Computed values

When CdSiN<sub>2</sub> [R3m, no. 160] is calculated with PET-MAD-S 1.6 (machine-learned potential) (remark: without LO-TO splitting), the highest optical phonon frequency at Γ is 1072 1/cm.